kesterite Cu2ZnSiS4 (I-4) by r2SCAN+rVV10 => formation energy -0.68 eV per atom
tetragonal AlBCu₂S₄ (I4̄, No. 82) by GLLB-SC => calculated excess of the least direct gap over the band gap in GLLB-SC 0.00 eV
CsCl-type CaPd (Pm3̄m, No. 221) by r2SCAN meta-GGA => density 5.65 g/cm³, energy above competing phases 11 meV/atom, cohesive energy 3.75 eV/atom, states at Fermi level 0.33 per eV per atom
hexagonal GaNiTi (P6̄2m, No. 189), (101̄1)-oriented surface by r2SCAN meta-GGA => surface energy 1.92 J/m²
hexagonal CaInY (P6₃/mmc, No. 194) by linear response in PBEsol => electron-phonon coupling λ 0.12
monoclinic CaO₆Si₂V (C2/c, No. 15) by r2SCAN+U+rVV10 => volume 11.2 Å³ per atom
tetragonal Ru₄ScSn₃ (I4/mmm, No. 139) by r2SCAN meta-GGA => volume 16.2 Å³ per atom
orthorhombic Al₈O₁₄Si (Pmc2₁, No. 26) by HSE06 hybrid DFT => calculated band gap 5.12 eV
Cu2CdSiTeS3 (Cm), (001) surface by r2SCAN meta-GGA (remark: may be polar) => surface energy 0.83 J/m²
tetragonal Cu₂GaInTe₄ (I4̄, No. 82) by Kwant, on bands from HSE06 with spin-orbit coupling => peak forward tunnelling current 5.34 log₁₀ of A/cm², tunnelling resistance at zero bias -6.6 log₁₀ of Ω cm², tunnelling current at a reverse bias of 0.3 V 6.4 log₁₀ of A/cm²
orthorhombic B₂CrV (Amm2, No. 38) by r2SCAN meta-GGA => volume 8.6 Å³ per atom
LaMoO3 (Pnma) by r2SCAN+U+rVV10 => bulk modulus 182 GPa
double perovskite Ca₂O₆SbSc by r2SCAN meta-GGA => density 4.68 g/cm³, energy above competing phases -54 meV/atom, cohesive energy 5.74 eV/atom
monoclinic Mo₂O₈Sn (P2/c, No. 13) by HSE06 hybrid DFT => net magnetic moment 0.00 μB per atom
tetragonal NbO₄Sr₂ (I4/mmm, No. 139) by r2SCAN meta-GGA => largest atomic moment 0.29 μB, magnetisation 0.00 T, size of the spin polarisation at Fermi level 0.00 %, lead of parallel spins over the best other order -6 meV per magnetic atom
tetragonal ordered AlSb₀.₅P₀.₅ (I4̄2d, No. 122) by HSE06+D3 => calculated band gap 1.74 eV
tetragonal Al₂SnTi₅ (I4/mmm, No. 139) by r2SCAN meta-GGA => formation energy -0.38 eV per atom
orthorhombic IrLa₂O₆ (P2₁2₁2₁, No. 19) by r2SCAN meta-GGA => volume 14.7 Å³ per atom
inverse trirutile Cr2WO6 (P42/mnm) by HSE06, on the structure from r2SCAN+U => electronic permittivity 5.64
Sc4SeS4 (C2/m) by r2SCAN meta-GGA => bulk modulus 73 GPa
triclinic La₄O₂₄Te₃Ti₅ (P1, No. 1) by r2SCANh => volume 13.3 Å³ per atom
rhombohedral Bi₁₀Te₃ (R3̄m, No. 166) by r2SCAN, with independent particles => film's extinction coefficient k at 193 nm 1.22, film's refractive index n at 193 nm 1.08
hexagonal Rh₂SiY (P6₃/mmc, No. 194), (101̄1)-oriented surface by r2SCAN meta-GGA => surface energy 1.96 J/m²
monoclinic chromium(II,III) fluoride (C2/c, No. 15) by r2SCAN meta-GGA => density 3.71 g/cm³, energy above competing phases 28 meV/atom, cohesive energy 4.55 eV/atom
β-GeSe2 (P21/c) by r2SCAN+rVV10 => calculated band gap 1.85 eV [expt.: band gap 2.5 eV (crystalline)]
cubic AgFe₃ (Pm3̄m, No. 221), (110)-oriented surface by r2SCAN meta-GGA => surface energy 1.83 J/m²
orthorhombic CPtZr₃ (Cmcm, No. 63) by r2SCAN meta-GGA => free path beyond which half of the heat is carried at 300 K by the Boltzmann equation in r2SCAN 49.4 nm, share of the heat-carrying phonons' scattering that is by four-phonon collisions at 300 K by the Boltzmann equation in r2SCAN 3.9 %, rise in the lattice thermal conductivity in r2SCAN at 300 K with one isotope of each element 3.63 %
orthorhombic ILaTe (Pnma, No. 62) by r2SCAN meta-GGA => shear modulus 15 GPa, Young's modulus 40 GPa
tetragonal AuNb₂Ta (P4₂/mmc, No. 131) by r2SCAN, for the best-conducting or the mean polarisation (remark: above a zero of ε1 at 5.31 eV that is too damped to count) => energy of the lowest plasmon for the best-conducting or the mean polarisation 17.33 eV
orthorhombic Cr₂Nb₄Si₅ (Ibam, No. 72) by r2SCAN meta-GGA => net magnetic moment 0.00 μB per atom
La3Ga5O12 (Ia-3d) by HSE06+D3 (remark: without LO-TO splitting) => highest zone-center phonon frequency 728 cm⁻¹
rhombohedral La₃S₆Y (R3̄, No. 148) by r2SCAN meta-GGA => electronic permittivity by r2SCAN 5.34